Ga3AlP3As in R3m, (11-20) surface, 3.9 Å film / DFT-PBE / ionization energy 5.49 eV
α-quartz SiO<sub>2</sub> (0001) surface in P3<sub>1</sub>21, 5.5 Å film / DFT-PBE / ionization energy 8.52 eV; vs measured: SiO2 (amorphous): ionisation energy 9.4 eV
orthorhombic PbO, 2D slab, 1 layer / PBE+D3(BJ) / ionization energy 4.73 eV
polar orthorhombic HfO<sub>2</sub> (010) surface in Pca2<sub>1</sub>, 15.2 Å film / HSE06@PBE / ionization energy 8.25 eV
rhombohedral ZnSiN<sub>2</sub> (11-20) surface in R3m, 4.6 Å film / PBE0@PBE / ionization energy 6.96 eV
tetragonal ordered Ge<sub>0.5</sub>Si<sub>0.5</sub>O<sub>2</sub> (110) surface in I4<sub>1</sub>md, 8.6 Å film / DFT-PBEsol / ionization energy 8.48 eV
rhombohedral PbCdTe<sub>2</sub> in R3m, 2D slab, 1 layer / PBE+D3(BJ) (remark: doubtful) / ionization energy 5.56 eV
InGa2Sb3 in I-4m2, (100) surface, 6.6 Å film / PBEsol+D3(BJ) / ionization energy 4.50 eV
monoclinic ordered Ga<sub>0.4</sub>Al<sub>0.6</sub>Sb (100) surface in C2, 19.4 Å film / DFT-PBEsol / ionization energy 4.62 eV
rhombohedral ordered GaP<sub>0.2</sub>As<sub>0.8</sub> (11-20) surface in R3m, 6.0 Å film / LAK / ionization energy 5.33 eV
rutile GeO2 in P42/mnm, (100) surface, 11.1 Å film / HSE06@PBE / ionization energy 9.81 eV
trigonal ordered In<sub>0.5</sub>Ga<sub>0.5</sub>As<sub>0.5</sub>Sb<sub>0.5</sub> (11-20) surface in P3m1, 8.5 Å film / DFT (LDA) / ionization energy 5.05 eV
B2 CsCl (110) surface, 5.6 Å film / PBE+D4 / ionization energy 5.42 eV; vs measured: CsCl (Pm-3m): ionisation energy 7.71 eV (photoelectric threshold)
1T-HfSe<sub>2</sub> in P-3m1, 2D slab, 2 layers / r²SCAN+D3(BJ) / ionization energy 5.88 eV
Zn2SiO4 in I-42d, (110) surface, 12.4 Å film / DFT-PBEsol / ionization energy 7.73 eV
monoclinic NbVO<sub>5</sub> (010) surface in Cm, 7.4 Å film / DFT-HSE06 / ionization energy 8.09 eV
monoclinic ordered Sc<sub>0.6</sub>In<sub>0.2</sub>Al<sub>0.2</sub>N (010) surface in Cm, 4.5 Å film / DFT-r2SCAN / ionization energy 4.12 eV
monoclinic ordered SnSe<sub>1.25</sub>S<sub>0.75</sub> in Cm, 2D slab, 1 layer / PBE+D3(BJ) (remark: doubtful) / ionization energy 6.07 eV
beta-GaS in P63/mmc, sheet, 2 layers / revPBE+D3(BJ) / ionization energy 5.85 eV; vs measured: GaS (P63/mmc): ionisation energy 6.5 eV
orthorhombic ordered Cd<sub>0.5</sub>Zn<sub>0.5</sub>Se (010) surface in Pmc2<sub>1</sub>, 21.6 Å film / PBEsol+U / ionization energy 5.70 eV
rhombohedral Ga<sub>2</sub>NP (11-20) surface in R3m, 3.6 Å film / PBE+D3(BJ) / ionization energy 5.69 eV
W2S3Se in Pmn21, sheet, 3 layers / PBE+rVV10L (remark: doubtful) / ionization energy 5.54 eV
monoclinic ordered Sn<sub>0.5</sub>Si<sub>0.5</sub>O<sub>2</sub> (010) surface in Pc, 16.0 Å film / DFT-r2SCAN / ionization energy 8.69 eV
HfSiO4 in F-43m, (110) surface, 8.7 Å film / HSE06@PBE / ionization energy 7.17 eV
CuPt-ordered InAs<sub>0.5</sub>Sb<sub>0.5</sub> (11-20) surface, 4.5 Å film / DFT-PBEsol / ionization energy 4.96 eV
orthorhombic ordered Sb<sub>2</sub>S<sub>1.5</sub>Se<sub>1.5</sub> in Pmn2<sub>1</sub>, 2D slab, 2 layers / r²SCAN+D3(BJ) / ionization energy 5.45 eV
cubic diamond (C), (111) slab, 12.3 Å film, hydrogen-capped / DFT-r2SCAN / ionization energy 3.53 eV
monoclinic Cd<sub>2</sub>ZnSTe<sub>2</sub> (010) surface in Cm, 6.6 Å film / DFT-PBE / ionization energy 5.50 eV
rhombohedral TiGaCl<sub>6</sub> in R3, 2D slab, 1 layer / DFT-HSE06 / ionization energy 7.02 eV
In2GaAl2P5 in R3m, (11-20) surface, 6.0 Å film / DFT (LDA) / ionization energy 5.66 eV
trigonal SnGe<sub>2</sub>S<sub>3</sub>Se<sub>3</sub> in P31m, 2D slab, 2 layers / PBE+D3(BJ) (remark: doubtful) / ionization energy 5.58 eV
Al2PSb in P3m1, (11-20) surface, 10.2 Å film / HSE06@PBE / ionization energy 5.25 eV